Crystal, Symmetry, Case, Method, Result
ordered Zr0.5Ti0.5O2(001) surface, P2_1, film 10.3 angstroms in thickness, PBEsol, ionisation energy 4.4 eV
Y2O3, R-3c, "neutral Y vacancy defect (Vac_Y), 30 atoms/cell", r²SCAN, net spin magnetisation per cell 3 Bohr magnetons; largest single-site spin moment (m_max) 0.362 Bohr magnetons
ordered Mg0.25Cd0.25Zn0.5S(11-20) surface, P3m1, film 7.9 angstroms in thickness, PBE, mean nearest-neighbor separation 2.344 Å; film thickness t from the outermost nuclear positions 6.599 Å; closest atom–atom distance 2.266 Å
BiSbTe3, Cm, "freestanding sheet, 1L", SevenNet-0+D3(BJ) (machine-learned potential), cleaving energy 0.4 J/m2